Simulation summary

Cs₂KSb (space group F4̄3m, cubic) was studied in HSEsol, where its ΔE_f equals -0.45 eV/atom. Be₃Co₂Cu (space group P3̄m1, trigonal) was studied in r2SCAN, where its ΔE_f equals -0.19 eV/atom. Within PBE, AlGaSc₆ (space group P6̄m2, hexagonal) is found to have a ΔE_f of -0.30 eV/atom. Within r2SCAN, Be₂Os₄Si₃ (space group Amm2, orthorhombic) is found to have a ΔE_f of -0.38 eV/atom. MnNa₂O₂ (space group P1̄, triclinic) was studied in r2SCAN, where its ΔE_f equals -1.62 eV/atom. Within r2SCAN, NaScSi2O6 (space group Pbcn) is found to have a ΔE_f of -3.15 eV/atom. LiNaTe₄Tl₂ (space group I4̄2m, tetragonal) was studied in HSEsol, where its ΔE_f equals -0.40 eV/atom. Within r2SCAN, C₃TiV₂ (space group P6₃/mmc, hexagonal) is found to have a ΔE_f of -0.65 eV/atom.